First-principles data

crystal  system  theory  Wiberg bond index of the Si–Sb bond to the leaving group  IAO net charge q(Si) of the central atom [e]  intrinsic atomic orbital (IAO) charge of the departing antimony [e]
intermediate in the aqueous oxidation of the Si-Sb bond of Si(OH)3-SbH2 (a cluster model of antimony-doped silicon) by H2O2  3 further explicit waters, etchant at 1 mol/L, multistep oxidation; at this point: adduct  ωB97M-V/SMD//B3LYP-D4  0.82  1.53  0.06